Simulation summary

When the recoil ejection of Cl from the surface of clean Mo(100) surface after addition of 5.1 Cl/nm² (kick along the outward normal to the Cl atom, which has 2 Cl-Mo bonds to the surface and is outermost, 0.79 nm² cell at 0 K, one trajectory after a recoil of 4.962 eV) is calculated with r²SCAN molecular dynamics, the force pulling the Cl back (at 10.16 fs) is 2.27 eV/Å, the force pulling the Cl back (at 22.25 fs) is 2.12 eV/Å, the force pulling the Cl back (at 36.76 fs) is 1.54 eV/Å, the force pulling the Cl back (at 51.25 fs) is 1.04 eV/Å and the force pulling the Cl back (at 71.91 fs) is 0.55 eV/Å.